Computed values

amorphous HfO₂ film surface with an areal OH density of 6.7/nm², tetrakis(dimethylamido)hafnium adsorbed on a full inhibitor layer of 1,2,4-triazole (bound by triazole + OH* → C2H2N3* + H2O; 4.2 per nm²), less one molecule per cell,, simulation cell cross-section 1.19 nm² by transition-state theory on HSE06-D3(BJ)//r2SCAN+rVV10 (remark: not checked against measurements; one patch of a glass that a learned potential made; with estimated vibrations) => log10 of the rate coefficient for molecular desorption in s⁻¹ at 150 °C 11.0
bare TiN(100), bis(ethylcyclopentadienyl)ruthenium adsorbed on a full inhibitor layer of butanoic acid (bound by nPrCOOH → C4H7O2* + ½ H2; 5.6 per nm²), less one molecule per cell,, 1.78 nm² cell by transition-state theory on rev-vdW-DF2//r2SCAN+rVV10 (remark: not checked against measurements; with estimated vibrations) => log10 of the rate coefficient for molecular desorption in s⁻¹ at 150 °C 12.1
amorphous SiO₂ film surface with an areal OH density of 4.1/nm², (tert-butylimido)tris(dimethylamido)tantalum adsorbed on a full inhibitor layer of (dimethylamino)trimethylsilane (bound by SiMe3(NMe2) + H* → SiC3H9* + C2H7N; 2.8 per nm²), less one molecule per cell,, simulation cell cross-section 1.45 nm² by transition-state theory on HSE06-D3(BJ)//r2SCAN+rVV10 (remark: not checked against measurements; one patch of a glass that a learned potential made; the slab has a lower form; with estimated vibrations) => log10 of the rate coefficient for molecular desorption in s⁻¹ at 150 °C 10.5, log10 of the rate coefficient for molecular desorption in s⁻¹ at 250 °C 12.3
clean Ru(0001), bis(ethylcyclopentadienyl)ruthenium adsorbed on a full inhibitor layer of 1-octanethiol (bound by OctSH → C8H17S* + ½ H2; 5.7 per nm²), less one molecule per cell,, simulation cell cross-section 1.57 nm² by transition-state theory on optB88-vdW//r2SCAN+rVV10 (remark: not checked against measurements; the reference layer relaxed to a lower form; with estimated vibrations) => log10 of the rate coefficient for molecular desorption in s⁻¹ at 150 °C 10.7, log10 of the rate coefficient for molecular desorption in s⁻¹ at 250 °C 12.2
bare Cu(111), Co(CO)3(NO) adsorbed on a full inhibitor layer of butanethiol (bound by BuSH → C4H9S* + ½ H2; 6.1 per nm²), less one molecule per cell,, 1.48 nm² cell by transition-state theory on optB88-vdW//r2SCAN+rVV10 (remark: not checked against measurements; with estimated vibrations) => log10 of the rate coefficient for molecular desorption in s⁻¹ at 150 °C 10.4, log10 of the rate coefficient for molecular desorption in s⁻¹ at 250 °C 11.6, log10 of the rate coefficient for molecular desorption in s⁻¹ at 350 °C 12.4
bare W(110), (cyclopentadienyl)tris(dimethylamido)zirconium adsorbed on a full inhibitor layer of butanethiol (bound by BuSH → C4H9S* + ½ H2; 6.1 per nm²), 1.48 nm² cell by transition-state theory on optB88-vdW//r2SCAN+rVV10 (remark: not checked against measurements; with estimated vibrations) => log10 of the rate coefficient for molecular desorption in s⁻¹ at 150 °C 12.1